DFT results

| compound | case | functional | ground-state spin multiplicity |
|---|---|---|---|
| gaseous Ru(dmbd)(CO)⁺ | cation of: carbonyl(2,3-dimethylbutadiene)ruthenium | ωB97M-V//ωB97X-D3(BJ) | 2 |
| gaseous Ru(allyl)Cl(CO) | name: (allyl)(carbonyl)chlororuthenium | ωB97M-V//ωB97X-D3(BJ) | 1 |